{"compound": "MgTaCo6", "space_group": "P4/mmm", "method": "SevenNet-0 (machine-learned potential)", "bulk modulus [GPa]": 158}